DFT results

compound & system & functional & result \\
\hline
isolated system of one neutral silicon atom and one neutral nickel atom & lowest electronic state found, spin-unrestricted & scalar-relativistic r²SCAN & expectation value of S² (0.5 Å apart) 2.01; expectation value of S² (0.6 Å apart) 2.01; expectation value of S² (0.7 Å apart) 2.01; expectation value of S² (0.8 Å apart) 2.07; expectation value of S² (0.9 Å apart) 2.01; expectation value of S² (1 Å apart) 2.01 \\
isolated system of one neutral sulfur atom and one neutral argon atom & lowest electronic state found, spin-unrestricted & scalar-relativistic r²SCAN & expectation value of S² (1.6 Å apart) 0.00; expectation value of S² (1.8 Å apart) 0.00; expectation value of S² (2 Å apart) 0.00; expectation value of S² (2.2 Å apart) 0.00; expectation value of S² (2.4 Å apart) 2.01; expectation value of S² (2.6 Å apart) 2.01 \\
isolated system of one neutral sodium atom and one neutral vanadium atom & lowest electronic state found, spin-unrestricted & scalar-relativistic r²SCAN & expectation value of S² (1 Å apart) 6.13; expectation value of S² (1.1 Å apart) 6.14; expectation value of S² (1.2 Å apart) 6.14; expectation value of S² (1.3 Å apart) 6.15; expectation value of S² (1.4 Å apart) 6.15; expectation value of S² (1.5 Å apart) 6.17 \\
isolated system of one neutral hydrogen atom and one neutral bromine atom & lowest electronic state found, spin-unrestricted & scalar-relativistic r²SCAN & expectation value of S² (1.2 Å apart) 0.00 \\
isolated system of one neutral gold atom and one neutral bismuth atom & lowest electronic state found, spin-unrestricted & scalar-relativistic r²SCAN & expectation value of S² (1 Å apart) 0.00; expectation value of S² (1.1 Å apart) 0.00; expectation value of S² (1.2 Å apart) 0.00; expectation value of S² (1.3 Å apart) 2.01; expectation value of S² (1.4 Å apart) 2.01; expectation value of S² (1.5 Å apart) 2.01 \\
an isolated pair of neutral Ar and Bi atoms & lowest electronic state found, spin-unrestricted & scalar-relativistic r²SCAN & expectation value of S² (3.5 Å apart) 3.75; expectation value of S² (3.75 Å apart) 3.75 \\
isolated system of one neutral manganese atom and one neutral molybdenum atom & lowest electronic state found, spin-unrestricted & scalar-relativistic r²SCAN & expectation value of S² (0.25 Å apart) 0.75; expectation value of S² (0.3 Å apart) 0.76; expectation value of S² (0.35 Å apart) 0.76; expectation value of S² (0.4 Å apart) 0.76; expectation value of S² (0.45 Å apart) 0.77; expectation value of S² (0.5 Å apart) 0.79 \\
isolated system of one neutral technetium atom and one neutral hafnium atom & lowest electronic state found, spin-unrestricted & scalar-relativistic r²SCAN & expectation value of S² (1.4 Å apart) 0.75; expectation value of S² (1.5 Å apart) 0.75; expectation value of S² (1.6 Å apart) 0.75; expectation value of S² (1.8 Å apart) 0.79; expectation value of S² (2 Å apart) 0.81 \\
isolated system of one neutral helium atom and one neutral calcium atom & lowest electronic state found, spin-unrestricted & scalar-relativistic r²SCAN & expectation value of S² (0.6 Å apart) 0.00; expectation value of S² (0.7 Å apart) 0.00; expectation value of S² (0.8 Å apart) 0.00; expectation value of S² (0.9 Å apart) 0.00; expectation value of S² (1 Å apart) 0.00; expectation value of S² (1.1 Å apart) 0.00 \\
single gas-phase pair of neutral Sb atoms & lowest electronic state found, spin-unrestricted & scalar-relativistic r²SCAN & expectation value of S² (0.35 Å apart) 0.00; expectation value of S² (0.4 Å apart) 0.00; expectation value of S² (0.45 Å apart) 0.00; expectation value of S² (0.5 Å apart) 0.00; expectation value of S² (0.6 Å apart) 6.01; expectation value of S² (0.7 Å apart) 6.01 \\
isolated system of one neutral palladium atom and one neutral mercury atom & lowest electronic state found, spin-unrestricted & scalar-relativistic r²SCAN & expectation value of S² (1.5 Å apart) 0.00; expectation value of S² (1.6 Å apart) 0.00; expectation value of S² (1.8 Å apart) 0.00; expectation value of S² (2 Å apart) 0.00; expectation value of S² (2.2 Å apart) 0.00; expectation value of S² (2.4 Å apart) 0.00 \\
an isolated pair of neutral In and Lu atoms & lowest electronic state found, spin-unrestricted & scalar-relativistic r²SCAN & expectation value of S² (0.4 Å apart) 6.01; expectation value of S² (0.45 Å apart) 6.01; expectation value of S² (0.5 Å apart) 6.01; expectation value of S² (0.6 Å apart) 12; expectation value of S² (0.7 Å apart) 6.01; expectation value of S² (0.8 Å apart) 6.01 \\
an isolated pair of neutral Nb and Cs atoms & lowest electronic state found, spin-unrestricted & scalar-relativistic r²SCAN & expectation value of S² (1.4 Å apart) 6.01; expectation value of S² (1.5 Å apart) 6.01; expectation value of S² (1.6 Å apart) 6.02; expectation value of S² (1.8 Å apart) 6.03; expectation value of S² (2 Å apart) 6.04; expectation value of S² (2.2 Å apart) 12.01 \\
isolated system of one neutral hydrogen atom and one neutral tin atom & lowest electronic state found, spin-unrestricted & scalar-relativistic r²SCAN & expectation value of S² (0.6 Å apart) 3.75; expectation value of S² (0.7 Å apart) 3.75; expectation value of S² (0.8 Å apart) 3.75; expectation value of S² (0.9 Å apart) 0.76; expectation value of S² (1 Å apart) 0.76; expectation value of S² (1.1 Å apart) 0.76 \\
isolated system of one neutral niobium atom and one neutral hafnium atom & lowest electronic state found, spin-unrestricted & scalar-relativistic r²SCAN & expectation value of S² (0.8 Å apart) 0.75; expectation value of S² (0.9 Å apart) 0.75; expectation value of S² (1 Å apart) 0.75; expectation value of S² (1.1 Å apart) 0.75; expectation value of S² (1.2 Å apart) 0.75; expectation value of S² (1.3 Å apart) 0.75 \\
isolated system of one neutral arsenic atom and one neutral zirconium atom & lowest electronic state found, spin-unrestricted & scalar-relativistic r²SCAN & expectation value of S² (0.3 Å apart) 0.76; expectation value of S² (0.35 Å apart) 0.81; expectation value of S² (0.4 Å apart) 0.75; expectation value of S² (0.45 Å apart) 0.75; expectation value of S² (0.5 Å apart) 0.75; expectation value of S² (0.6 Å apart) 0.75 \\